At the r²SCAN+rVV10//rev-vdW-DF2 level, the dissociation step *CH2C(C)CCHCHC(C)CCHO → *CCHCHC(C)CCHO + *CH2CC on the (0001) facet of Ru (remark: the same calculation in rev-vdW-DF2 missed its lab check) shows an activation energy from the adsorbed reactant of 0.87 eV. According to r²SCAN+rVV10//rev-vdW-DF2, the reaction HCHO* → CH2* + O* on Al/Co-terminated CoAl(110) (remark: the same calculation in rev-vdW-DF2 missed its lab check; the slab's lower magnetic state isn't used) has an activation energy from the adsorbed reactant of 0.64 eV and a transition-state level on the energy profile, with the gas-phase reactant as zero of -1.46 eV. According to optB88-vdW//rev-vdW-DF2, the H-transfer step from adsorbed CHCHCHCO to the Rh(111) surface, CHCHCHCO* → CCHCHCO* + H* (remark: the same calculation in rev-vdW-DF2 missed its lab check) has an activation energy from the adsorbed reactant of 0.34 eV. At the r²SCAN+rVV10//rev-vdW-DF2 level, the reaction OH* → H* + O* on Si-terminated ZrSi2(021) (axes c < a < b) (remark: the same calculation in rev-vdW-DF2 missed its lab check) shows an activation energy from the adsorbed reactant of 1.22 eV. According to rev-vdW-DF2, the reaction CH3C(CH2)CH2* → tmm* + H* on Si-terminated tetragonal MoSi2(112) (tmm: trimethylenemethane) (remark: this method missed its lab check) has an activation energy from the adsorbed reactant of 0.92 eV. At the rev-vdW-DF2 level, breakdown of CHC already adsorbed on Si-terminated Mo3Si(110) into CH* and adsorbed C (remark: this method missed its lab check) shows an activation energy from the adsorbed reactant of 1.59 eV. According to RPBE//rev-vdW-DF2, the reaction Ti(CH3CH(CH2)CH3)Cl3* → TiCl3* + CH3CH(CH2)CH3* on Al-terminated Al3Ti(110) has an activation energy from the adsorbed reactant of 0.46 eV. At the RPBE//rev-vdW-DF2 level, CCN_ads → C2_ads + N_ads on silicon-terminated TiSi2(111) with the C54 structure (remark: the surface itself rearranges; a much lower path may exist) shows an activation energy from the adsorbed reactant of 1.33 eV. According to rev-vdW-DF2, HCN(ads) → CN(ads) + H(ads) on Si-terminated IrSi(011) (axes b < a < c) (remark: this method missed its lab check) has an activation energy from the adsorbed reactant of 1.04 eV and a transition-state level on the energy profile, with the gas-phase reactant as zero of -0.25 eV. At the RPBE//rev-vdW-DF2 level, the dissociation step *Mo(CO)5 → *Mo(CO)4 + *CO on the (111) facet of Mo (remark: the top lies below the separated reactants or products) shows an activation energy from the adsorbed reactant of -0.12 eV. At the RPBE//rev-vdW-DF2 level, the reaction Cu(dmap)2* → Cu(CH3N(CH3)CH2C(CH3)O)(dmap)* + H* on Al-terminated θ-CuAl2(001) precovered with 21.9 Cu per nm² (1.83 nm² cell, dmap: 1-dimethylamino-2-propoxide) (remark: the surface itself rearranges; a bond is so stretched that an adsorbate may be little more than its pieces; the layer has a lower arrangement that the search missed; the barrier may be far too high, as the path may not begin at the reactant's lowest pose; the layer rearranges into a lower form than its reference; the layer is metastable) shows an activation energy from the adsorbed reactant of 1.22 eV. At the rev-vdW-DF2 level, the fragmentation of surface-bound Mo(NH)(PF3)3 into surface-bound Mo(PF3)3 and NH on the (001) face of beta-Mo2N terminated by molybdenum and nitrogen (remark: this method missed its lab check) shows an activation energy from the adsorbed reactant of 0.56 eV.